Computed values

With r²SCAN, we obtain for Ru2Al2Ge (space group P-3m1) (on the lattice of Co2Al2Ge) (remark: without LO-TO splitting) a highest phonon wavenumber at q = 0 (without LO–TO splitting) of 466 1/cm.